At the HSE06 hybrid DFT level, the (100) surface of Ag3Cu in P4/nmm (8.5 Å film) shows a calculated energy gap of 0.00 eV. According to PBEsol+D3(BJ), GaInAsSb(110) in P222₁ (film 8.6 angstroms in thickness) has a conduction band minimum below the vacuum level of 3.71 eV. According to r2SCAN meta-GGA, the (010) surface of TlInTiF6 in Cm (9.1 Å film) has a surface energy per unit area of 0.13 J/m². At the HSE06 hybrid DFT level, TaSi₂C₃ in Cmc2₁ (remark: doubtful: it includes the strain energy of another functional's geometry) shows a heat of formation of -0.01 eV atom⁻¹.